With SevenNet-l3i5 (machine-learned potential), we obtain for Ge3Si3N8 (P-6) (-2% biaxial strain in the (0001) plane) a total energy per atom referenced to zero strain of 12.46 meV per atom and an average in-plane stress (tensile positive) of -8.778 GPa.

Calculations on O3-NaCoO2 (R-3m) (-1.5% uniaxial strain along [0001]) with PET-MAD-S 1.6 (machine-learned potential) yield a total energy per atom referenced to zero strain of 1.371 meV per atom and a σ (uniaxial, tension positive) of -3.263 GPa.

With PBEsol, we obtain for Ge3Si11 (R3m, rhombohedral) (+1% axial strain in the [0001] direction) a total energy per atom referenced to zero strain of 1.018 meV per atom and a σ (uniaxial, tension positive) of 1.613 GPa.

With PBEsol, we obtain for TiSi2NbC4 (P3m1, trigonal) (-2.4% (0001) biaxial strain, out-of-plane dimension fixed) (remark: doubtful) a total energy per atom referenced to zero strain of 21.53 meV per atom.

With PBEsol, we obtain for SnMg4SiO8 (F-43m, cubic) (ε_biax = -1.6% in the (001) plane) a total energy per atom referenced to zero strain of 4.563 meV per atom and an average in-plane stress (tensile positive) of -4.293 GPa.

Calculations on HgCdBr2I2 (P-4m2, tetragonal) (ε_biax = -1.5% in the (001) plane) with PBE+D3(BJ) yield a total energy per atom referenced to zero strain of 1.086 meV per atom and an average in-plane stress (tensile positive) of -0.299 GPa.

Calculations on ordered Cd0.25Zn0.75O (P3m1, trigonal) (ε_biax = -0.75% in the (0001) plane) with LAK (remark: doubtful: it includes the strain energy of another functional's geometry) yield a total energy per atom referenced to zero strain of 5.206 meV per atom.

Calculations on BaNCSCl (P21/m, monoclinic) (+3% axial strain in the [010] direction) with PBEsol yield a total energy per atom referenced to zero strain of 1.891 meV per atom and a σ (uniaxial, tension positive) of 0.928 GPa.

Calculations on AlGa5P6 (P3m1, trigonal) (-1% axial strain in the [1-100] direction) with MACE-MPA-0 (machine-learned potential) yield a total energy per atom referenced to zero strain of 0.728 meV per atom and a σ (uniaxial, tension positive) of -1.104 GPa.

Calculations on Pt6PbSb (P4/mmm) (+0.75% uniaxial strain along [110]) with PET-OMat-S (machine-learned potential) yield a total energy per atom referenced to zero strain of 0.199 meV per atom and a σ (uniaxial, tension positive) of 0.427 GPa.

Calculations on SbSBr (Pnma, orthorhombic) (ε_biax = +2.4% in the (100) plane) with PET-MAD-S 1.6+D3(BJ) (machine-learned potential) yield a total energy per atom referenced to zero strain of 3.936 meV per atom and an average in-plane stress (tensile positive) of 0.954 GPa.

Calculations on BiF3 (Pnma, orthorhombic) (ε_biax = -1% in the (001) plane) with PET-OMAD-S+D3(BJ) (machine-learned potential) yield a total energy per atom referenced to zero strain of 1.058 meV per atom and an average in-plane stress (tensile positive) of -1.220 GPa.

With PBE+rVV10L, we obtain for Be2HgCdS4 (P3m1, trigonal) (-1.5% axial strain in the [0001] direction) a total energy per atom referenced to zero strain of 1.843 meV per atom and a σ (uniaxial, tension positive) of -1.916 GPa.

With r2SCAN, we obtain for Al3Ga2InN6 (P3m1, trigonal) (ε_biax = -1.6% in the (10-10) plane) a total energy per atom referenced to zero strain of 7.335 meV per atom and an average in-plane stress (tensile positive) of -6.461 GPa.

With PET-OMAD-S (machine-learned potential), we obtain for ordered Hf0.25Zr0.75O2 (P-4m2, tetragonal) (ε_biax = -3% in the (001) plane) a total energy per atom referenced to zero strain of 35.95 meV per atom and an average in-plane stress (tensile positive) of -18.24 GPa.

With PBEsol, we obtain for Bi2LaLi3 (P-3m1, trigonal) (ε_biax = +1% in the (0001) plane) a total energy per atom referenced to zero strain of 1.096 meV per atom and an average in-plane stress (tensile positive) of 0.865 GPa.